Crystal	Symmetry	Case	Functional	Remark	Surface energy γ [J/m²]
InScO3	#160	(11-20)-oriented surface, 3.4 Å film	PBEsol	-	1.06
Hf2Pt3Pd	P4mm	(110) surface, 9.7 Å film	r²SCAN+SOC	doubtful: it includes the strain energy of another functional's geometry	1.56
FePd2Zn	P4/mmm	(110) surface, 5.9 Å film	PBEsol	-	1.84
PtNiCu2Al6	#8	(010)-oriented surface, 4.1 Å film	HSE06	doubtful: it includes the strain energy of another functional's geometry	1.44
rubidium tetrachlorochromate(II) (Rb2CrCl4)	#139	(100)-oriented surface, 7.4 Å film	HSE06	doubtful: it includes the strain energy of another functional's geometry	0.14
TaWGe2Si2	#123	(110)-oriented surface, 4.6 Å film	HSE06	doubtful: it includes the strain energy of another functional's geometry	2.03
YAsO	Imm2	(100) surface, 5.9 Å film	SG4	doubtful: it includes the strain energy of another functional's geometry	1.04
Al5NAs4	#8	(010)-oriented surface, 7.7 Å film	HISS	doubtful: it includes the strain energy of another functional's geometry	0.71
Sc7Co2S2	#44	(010)-oriented surface, 6.8 Å film	HSE12s	doubtful: it includes the strain energy of another functional's geometry	1.92
BaCu	#166	(11-20)-oriented surface, 4.4 Å film	SG4	doubtful: it includes the strain energy of another functional's geometry	0.57
MnRhNiGa	#216	(110)-oriented surface, 8.3 Å film	HSE06	doubtful: it includes the strain energy of another functional's geometry	1.75
Ga2NP	Cm	(010) surface, 7.0 Å film	PET-MAD-S 1.6 (machine-learned potential)	-	0.68